{"formula": "C13H18N2O", "sg": "P2_1, #4", "xc": "HSE06", "theoretical band-gap energy [eV]": 4.87}
{"formula": "Al(H2PO2)3", "sg": "C2/c, #15", "xc": "r²SCAN", "ΔEf [eV atom⁻¹]": -1.47}
{"formula": "Pd4Au3In4", "sg": "Immm", "xc": "r²SCAN", "average imaginary part of the interband relative permittivity (800–2500 nm)": 46}
{"formula": "LiHgO", "sg": "C2/m, #12", "xc": "r2SCAN+rVV10", "average Bader charge of Li [e]": 0.89, "average Bader charge of Hg [e]": 0.42, "average Bader charge of O [e]": -1.30}
{"formula": "Ra2H3Cl", "sg": "P-3m1, #164", "xc": "r2SCAN + spin-orbit coupling", "bandgap (r2SCAN, SOC included) [eV]": 2.88}
{"formula": "Tl2PbCuCl6", "sg": "I4mm, #107", "xc": "HSE06", "size of the largest magnetic moment inside any copper atomic sphere [μ_B]": 0.64}
{"formula": "AgAu5Ge", "sg": "P4/mmm, #123", "xc": "r²SCAN", "elastic shear modulus [GPa]": 18.8, "Young modulus [GPa]": 53.6, "Poisson's ratio": 0.43, "D_calc [g/cm^3]": 15.2, "bulk modulus under hydrostatic loading [GPa]": 122, "universal anisotropic index": 0.58}
{"formula": "CsRb2Cd2Cl7", "sg": "I4/mmm, #139", "xc": "r2SCAN+rVV10", "average Bader charge of Cs [e]": 0.88, "average Bader charge of Rb [e]": 0.88, "average Bader charge of Cd [e]": 1.23, "average Bader charge of Cl [e]": -0.73}